Computed values

1. orthorhombic In2GaN2As (space group #44), (010) facet, 3.7 Å thin film: PBEsol (remark: doubtful) DOS near E_F (about ±0.2 eV) 0.057 states/eV per atom
2. hexagonal vanadium diboride, (11-20) facet, 7.5 Å thin film: MS2 DOS near E_F (about ±0.2 eV) 0.334 states/eV per atom
3. orthorhombic FeAlO2Cl2 (space group #25), two-dimensional crystal, 2 layers thick: rev-vdW-DF2 (remark: not the ground state; doubtful) DOS near E_F (about ±0.2 eV) 0.569 states/eV per atom
4. tetragonal Ta2VC3 (tantalum vanadium carbide) (space group #139), (110) facet, 6.5 Å thin film: PBE (remark: doubtful: the k-mesh, or the interpolation on it, may be too coarse) DOS near E_F (about ±0.2 eV) 0.519 states/eV per atom
5. millerite (nickel sulphide), (11-20) facet, 18.8 Å thin film: LDA DOS near E_F (about ±0.2 eV) 0.430 states/eV per atom
6. orthorhombic titanium monosilicide (space group #65), (100) facet, 10.8 Å thin film: r2SCAN (remark: doubtful) DOS near E_F (about ±0.2 eV) 0.542 states/eV per atom
7. tetragonal ThGeTe (space group #139), (100) facet, 6.3 Å thin film: r2SCAN (remark: doubtful) DOS near E_F (about ±0.2 eV) 0.462 states/eV per atom
8. orthorhombic CrNbSe4 (chromium niobium selenide) (space group #31), two-dimensional crystal, 2 layers thick: rev-vdW-DF2 DOS near E_F (about ±0.2 eV) 0.434 states/eV per atom, spin polarization around the Fermi energy 9.39 %, maximum site-projected spin moment 2.470 μ_B
9. PtNiGeSi (space group Pmn21), (100) surface, 5.3 Å film: PBE DOS near E_F (about ±0.2 eV) 0.444 states/eV per atom
10. FeCoNi (space group Imm2), (010) surface, 7.0 Å film: PBEsol DOS near E_F (about ±0.2 eV) 1.177 states/eV per atom, spin polarization around the Fermi energy -69.12 %, maximum site-projected spin moment 2.796 μ_B
11. MnP-type chromium(III) phosphide (space group #62), (100) facet, 8.0 Å thin film: PBE (remark: doubtful) DOS near E_F (about ±0.2 eV) 0.845 states/eV per atom, maximum site-projected spin moment 1.484 μ_B
12. tetragonal MnAuZn2 intermetallic (space group #123), (110) facet, 3.9 Å thin film: PBEsol DOS near E_F (about ±0.2 eV) 0.656 states/eV per atom, spin polarization around the Fermi energy -51.15 %, maximum site-projected spin moment 3.534 μ_B
13. TaMoN2 (tantalum molybdenum nitride), (10-10)-oriented slab, approximately 7 Å thick: LDA (VWN) DOS near E_F (about ±0.2 eV) 0.447 states/eV per atom
14. C40 TaSi2 (space group P6222), (0001) surface, 13.1 Å film: PBEsol DOS near E_F (about ±0.2 eV) 0.638 states/eV per atom
15. orthorhombic dinickel silicide, (100) facet, 9.8 Å thin film: PBEsol DOS near E_F (about ±0.2 eV) 0.481 states/eV per atom
16. trigonal MgAl2 intermetallic (space group #164), (11-20) facet, 5.9 Å thin film: LDA (remark: doubtful) DOS near E_F (about ±0.2 eV) 0.497 states/eV per atom
17. orthorhombic titanium(II) selenide (space group #62), (001) facet, 12.3 Å thin film: PBEsol DOS near E_F (about ±0.2 eV) 1.099 states/eV per atom
18. body-centered cubic metallic lithium: PBE+D3(BJ) DOS near E_F (about ±0.2 eV) 0.455 states/eV per atom, mean Fermi speed 8.669 10⁵ m/s
19. monoclinic Ti2GeSi3 (space group #5): PBE DOS near E_F (about ±0.2 eV) 0.377 states/eV per atom
20. LaGa2 intermetallic, (10-11)-oriented slab, ~9 Å thick, outermost Ga replaced by Ag: PBEsol DOS near E_F (about ±0.2 eV) 0.892 states/eV per atom
21. rhombohedral Hg2PI (space group #160): PBE+D3(BJ) (remark: doubtful) DOS near E_F (about ±0.2 eV) 0.058 states/eV per atom
22. hcp Re (space group P63/mmc), (11-20) surface, 9.7 Å film: PBEsol DOS near E_F (about ±0.2 eV) 0.706 states/eV per atom
23. L12 TiNi3 (space group Pm-3m), (111) surface, 8.2 Å film: PBEsol DOS near E_F (about ±0.2 eV) 0.926 states/eV per atom
24. zirconium(IV) carbide, (001)-oriented slab, ~9 Å thick, outermost Zr replaced by Nb: PBE DOS near E_F (about ±0.2 eV) 0.210 states/eV per atom
25. SnSb (space group P4/mmm): PW91 DOS near E_F (about ±0.2 eV) 0.571 states/eV per atom
26. cubic CoPd3 intermetallic (space group #221), (111) facet, 4.5 Å thin film: r2SCAN+rVV10 DOS near E_F (about ±0.2 eV) 1.142 states/eV per atom, spin polarization around the Fermi energy -68.96 %, maximum site-projected spin moment 2.312 μ_B
27. WMo2 (space group Cmcm), (001) surface, 8.9 Å film: r2SCAN DOS near E_F (about ±0.2 eV) 0.822 states/eV per atom
28. L12 Fe3Ni, (111) facet, 6.0 Å thin film: vdW-DF DOS near E_F (about ±0.2 eV) 1.101 states/eV per atom, spin polarization around the Fermi energy -60.30 %, maximum site-projected spin moment 2.747 μ_B
29. Pd, (10-10) film, about 9 Å thick, with Rh for the outermost Pd: PBEsol (remark: doubtful) DOS near E_F (about ±0.2 eV) 2.032 states/eV per atom
30. orthorhombic TiNiSi2 (titanium nickel silicide) (space group #31), (100) facet, 7.6 Å thin film: r2SCAN+rVV10 DOS near E_F (about ±0.2 eV) 0.423 states/eV per atom
31. TiIn (space group P-6m2): PBE DOS near E_F (about ±0.2 eV) 1.269 states/eV per atom, mean Fermi speed 2.689 10⁵ m/s, spin polarization around the Fermi energy -33.00 %, maximum site-projected spin moment 0.339 μ_B
32. hexagonal Ti2Ga intermetallic (space group #194), (10-10) facet, 15.5 Å thin film: PBEsol DOS near E_F (about ±0.2 eV) 1.413 states/eV per atom